Pb substituting for Ga in CoGaSn (F-43m) (1 in 8) was studied in HSE06 hybrid DFT, where its DOS within ~0.4 eV of EF equals 0.480 states/eV per atom. A neutral Pt vacancy (V_Pt) (site 3 of 4) in GaPt₉Hf₂ (P4/mmm, no. 123) (24-atom cell) was studied in r2SCAN meta-GGA, where its DOS within ~0.4 eV of EF equals 0.389 states/eV per atom. Bi replacing Se (Bi_Se) (next to 3 Ta) in MoTaS₃Se (P3m1, no. 156) (1 in 6) was studied in HSE06+D3(BJ), where its DOS within ~0.4 eV of EF equals 0.267 states/eV per atom. A neutral Al vacancy in Fe5GaAl2 (I4/mmm) (32-atom cell) was studied in HSE06 hybrid DFT, where its DOS within ~0.4 eV of EF equals 0.309 states/eV per atom, its degree of spin polarisation around EF equals -28.73 %, its net magnetic moment of the simulation cell (spin only) equals 50.88 μ_B and its largest atomic spin magnetic moment equals 2.936 μ_B. A neutral W antisite on the Ta site (W_Ta) (site 2 of 3) in W₃Ta₅ (P4/mmm, no. 123) (32-atom cell) was studied in r2SCAN meta-GGA, where its DOS within ~0.4 eV of EF equals 0.839 states/eV per atom. A neutral Al vacancy (V_Al) in AlZn₂Ca₅ (Fmmm, no. 69) (32-atom cell) was studied in DFT (PBEsol), where its DOS within ~0.4 eV of EF equals 0.920 states/eV per atom. Within rev-vdW-DF2, a neutral C interstitial (Cᵢ) in Cu₄Ca₃ (R3̄, no. 148) (28-atom cell) is found to have a DOS within ~0.4 eV of EF of 0.475 states/eV per atom. Within HSE06 hybrid DFT, a neutral Ga-on-Y antisite in Y2Ga3Al3 (Pmmm) (32-atom cell) is found to have a DOS within ~0.4 eV of EF of 0.314 states/eV per atom. A neutral Y vacancy (V_Y) (site 2 of 2) in Pt₁₂TaY₃ (P4/mmm, no. 123) (32-atom cell) was studied in r2SCAN+D3(BJ)-ATM, where its DOS within ~0.4 eV of EF equals 0.587 states/eV per atom. InPd₂Sb (P6̄m2, no. 187) was studied in r2SCAN meta-GGA, where its DOS within ~0.4 eV of EF equals 0.464 states/eV per atom. Within r2SCAN meta-GGA, Ta substituting for Hf in HfNbZn2 (P4/mmm) (1 in 8) is found to have a DOS within ~0.4 eV of EF of 0.545 states/eV per atom. RhCrTi₂ (P4/mmm, no. 123) was studied in BLYP, where its DOS within ~0.4 eV of EF equals 0.834 states/eV per atom.